DFT results

CuHgTeI (Pmma, orthorhombic), gap: HSE06, wavelength: 589, thickness: 30; r²SCAN with spin-orbit coupling, by independent particles and with the shift to HSE06's gap, at long wavelengths; static refractive index (independent-particle approximation with spin-orbit coupling) 2.76; Δn(ω→0) (IPA+SOC) 0.419
LiCu₄B₁₀C₁₀N₁₀I₅ (P1, triclinic), gap: HSE06, wavelength: 589, thickness: 500; r²SCAN with spin-orbit coupling, by independent particles and with the shift to HSE06's gap, at long wavelengths; static refractive index (independent-particle approximation with spin-orbit coupling) 2.62; Δn(ω→0) (IPA+SOC) 1.228
Ga₅As₅H₅I₂BrCl₂ (P3m1, trigonal), gap: HSE06, wavelength: 589, thickness: 500; r²SCAN with spin-orbit coupling, by independent particles and with the shift to HSE06's gap, at long wavelengths; static refractive index (independent-particle approximation with spin-orbit coupling) 2.41; Δn(ω→0) (IPA+SOC) 0.292
LiMg₆Ga₂AlTe₉ (Cm, monoclinic), gap: HSE06, wavelength: 589, thickness: 500; r²SCAN with spin-orbit coupling, by independent particles and with the shift to HSE06's gap, at long wavelengths; static refractive index (independent-particle approximation with spin-orbit coupling) 2.50; Δn(ω→0) (IPA+SOC) 0.196